Computed values

According to DFT-r2SCAN, orthorhombic BaZnGa (space group Cmce, #64) has a plasma frequency ω_p of 3.56 eV, an rms band velocity at the Fermi level of 4.39 ×10⁵ m/s, a resistivity–mean free path product (ρλ) of 19.5 ×10⁻¹⁶ Ω m², a ħω_p,min of 1.74 eV, a largest intraband plasma frequency of 4.41 eV and a product of bulk resistivity and mean free path (ρ_0λ) along the optimal axis of 14.0 ×10⁻¹⁶ Ω m².

At the DFT-HSE06 level, triclinic C17H17N3O4 (space group P1, #1) shows a calculated VBM–CBM gap of 3.8 eV.